First-principles data

Within DD-PBE0 on HSE06 geometries, S_{O} in monoclinic HfO2 (P21/c) (charge -1, spin 1/2, on the O site with 3 Hf at a mean 2.08 Å, about C1 symmetry, nucleus: Hf with 7 O at 2.05 to 2.26 Å, 5.58 Å from the atom with the most spin) (remark: hardly checked against measurements for such a metal; the orbital term is left out, and may be large; the isotropic part lacks core polarization) is found to have an isotropic ¹⁷⁷Hf hyperfine coupling a of 12.7 MHz and an axial ¹⁷⁷Hf hyperfine coupling b (A∥ = a + 2b) of -0.31 MHz.